First-principles data

| Crystal | Space group | Case | Functional | Remark | E_f [eV atom⁻¹] | experiment |
|---|---|---|---|---|---|---|
| ordered In0.25Ga0.75As0.25P0.25Sb0.5 | Cm | - | SevenNet-0 (machine-learned potential) | - | -0.20 | - |
| TiSn3S7Se | Cm | - | PBE+D3(BJ) | - | -0.68 | - |
| ordered InTe0.5Se0.5 | P3m1 | - | rev-vdW-DF2 | - | -0.37 | - |
| HfSTe | P3m1 | sheet, 1 layer | DFT-LDA | doubtful: it includes the strain energy of another functional's geometry | -1.21 | - |
| β-GaSe | - | - | DFT-LDA | - | -0.57 | GaSe (phase not stated): formation enthalpy = -161.2 kJ/mol |
| Be2LaYO5 | Cc | - | GGA-PBE | doubtful: it includes the strain energy of another functional's geometry | -3.19 | - |
| ordered Mg0.25Zn0.5Hg0.25Te | I-42m | - | SevenNet-l3i5 (machine-learned potential) | - | -0.49 | - |
| Hf3Zr2Sn | Pmm2 | - | GGA-PBE | doubtful: it includes the strain energy of another functional's geometry | -0.12 | - |